## gaseous SbCl3(NHMe2)⁺, doublet, in loosely held pieces, cation of: trichloro(dimethylamine)antimony
ωB97X-D3(BJ) results
Hirshfeld charge on the Sb atom: 0.60 e
least positive Hirshfeld charge on one Cl atom: -0.14 e
most positive Hirshfeld charge on one Cl atom: -0.13 e
Hirshfeld spin population on the Sb atom: 0.00
lowest Hirshfeld spin population on one Cl atom: 0.00
highest Hirshfeld spin population on one Cl atom: 0.01

## gaseous SbCl2(NiPr2)⁺, doublet, cation of: dichloro(diisopropylamido)antimony
ωB97X-D3(BJ) results
remark: the ion is at best metastable
Hirshfeld charge on the Sb atom: 0.60 e
Hirshfeld charge on each Cl atom: -0.09 e
Hirshfeld charge on the diisopropylamido ligand: 0.57 e
Hirshfeld spin population on the Sb atom: 0.01
Hirshfeld spin population on each Cl atom: 0.01
Hirshfeld spin population on the diisopropylamido ligand: 0.96